First-principles data

Task: estimate the PBEsol ΔSCF on r2SCAN+rVV10 geometries result for a surface Al atom (bonded to 6 Ru and 2 Al, and to O of the adsorbate; 0.1 Å above the adsorbate-free surface's top heavy atom) beside intact adsorbed Ti(OMe)4 on clean (110)-oriented RuAl surface (areal coverage of 1.00 per square nanometer) (remark: its lab check passed, but had no case like this).
Answer: core-level Al 2p3/2 binding-energy shift (relative to the substrate's own line) 0.61 eV

Q: What does HSE06 ΔSCF on r2SCAN+rVV10 geometries give for a surface Al atom (bonded to 5 O; 1.5 Å below the adsorbate-free surface's top heavy atom) beside reacted SiI4 (split into I3Si (on Al and O) and I (on Al)) on bare α-Al2O3(0001) (coverage 0.73 per nm²) (remark: its lab check passed, but had no case like this; other products may be lower)?
A: The core-level Al 2p3/2 binding-energy shift (relative to the substrate's own line) is 0.40 eV.